Simulation summary

compound	space group	case	method	remark	result	experiment
Ga4Al2AsP5	P1	-	DFT-PBEsol	-	energy of formation -0.4 eV per atom	-
L10 PdPt(110)	-	17.5 Å film	DFT-PBEsol	-	surface energy 2.1 J/m²	-
In1 Li1 O1	Cmmm	neutral vacancy on the indium sublattice (VIn), under -0.8% of biaxial strain in the (110) plane (on the ordered crystal's own axes), 24-atom cell, from the pure elements	DFT (LDA)	-	defect formation energy 0.9 eV	-
Sr2TiSnO6	I4/m	neutral O vacancy (6-fold site), 30-atom cell, from the pure elements	DFT-PBEsol	-	defect formation energy 4.6 eV	-
Bi	-	(11-20) film, about 14 Å thick, with Sn for the outermost Bi	DFT-r2SCAN	-	density of states within about 0.2 eV of the Fermi level 0.436 states/eV per atom	-
wurtzite gallium mononitride(10-10)	-	13.9 Å film	DFT-r2SCAN	-	calculated band gap 1.9 eV	bulk GaN (P63mc): band gap 3.44 eV (direct)
Zn2Ga3AlO8	R-3m	neutral Zn vacancy, 28-atom cell, from the pure elements	PBEsol+D3(BJ)	doubtful: it includes the strain energy of another functional's geometry	defect formation energy 6.9 eV	-
In1 Mg4 Sb1(11-20)	R-3m	4.8 Å film	DFT-PBEsol	-	electron affinity 3.4 eV	-
Ba2 Bi1 Sb1 Sr2	Imm2	-	SevenNet-0 (machine-learned potential)	-	volume 42 Å³ per atom	-
Cd5 Hg1 S3 Te3	P3m1	bismuth on the tellurium site (BiTe) (site 2 of 3), 1 in 9	PW91	doubtful: the moment doesn't fit the electron count, so bands are partly filled on this k-mesh	net spin moment of the cell 0.608 μB; largest spin moment on one atom 0.139 μB	-
Co1 Ge2 Ni1 Pd2 Si2	Pm	-	DFT-PBE	-	mean distance from Ni to its 10 nearest neighbours 2.663 Å; mean distance from Pd to its 10 nearest neighbours 2.650 Å	-
Mg2 Pt1 Si1	P6_3/mmc	nickel on the platinum site (NiPt), 1 in 8	DFT-PBE	doubtful: it includes the strain energy of another functional's geometry	substitution energy 1.5 eV	-